{"compound": "platinum cluster (n = 3) on a bare AlN(10-10) substrate", "system": "lowest-energy structure found, unreacted with the surface", "method": "PBEsol", "remark": "the same calculation in r2SCAN+rVV10 missed its lab check; the program warned about an electronic state", "cohesive energy per atom of the adsorbed cluster, including its bonding to the surface, vs. free atoms (positive = bound) [eV]": 5.04}
{"compound": "Sc in place of Ga paired with Sc in place of Ga at the 180° domain wall on (21-30) in wurtzite GaN", "system": "an IDB* with a kink every 2½ cells, whose step moves those kinks, charge 0, defect at (0.333, 0.667, 0) and (-0.667, -0.333, 0) of the non-polar parent's cell, one defect per 87 Å² of wall", "method": "r²SCAN+rVV10", "shortest Sc bond length at the most stable site at the domain wall [Å]": 2.03, "Sc Bader charge at the energetically favoured wall site [e]": 1.89, "shortest bond length of Sc in the energetically favored domain [Å]": 2.04, "AIM charge of Sc (Bader partitioning) in the domain of lowest energy [e]": 1.89}
{"compound": "the aqueous oxidation of the Ga-P bond of Ga(OH)2(H2O)-PH2 (a cluster model of GaP) by Cl2", "system": "3 further explicit waters, etchant at 1 mol/L, multistep oxidation", "method": "LC-ωPBE-D3(BJ)/SMD//B3LYP-D4", "remark": "this method missed its lab check; the change with temperature is unreliable; rough, as its top isn't a saddle; the metal has fewer neighbors than in many solids, so may react far more easily than its film; the metal may hold too few waters; ωB97M-V's barriers on metals are below measured ones", "log10 of the reaction rate per bond in 1/s from the Eyring equation at 80 °C with 1 M etchant": 10.5}
{"compound": "Co(CO)₃(NO) on OH/H-terminated Si(100)-(2×1), one of each per dimer, with the OH groups all on one side of the dimer row", "system": "adsorbed as the whole molecule, 0.85 per square nanometre", "method": "r²SCAN+rVV10", "remark": "not checked against measurements; at best metastable, as a reacted form is lower in r2SCAN+rVV10", "energy of adsorption, negative when adsorption is favorable [eV]": -0.40}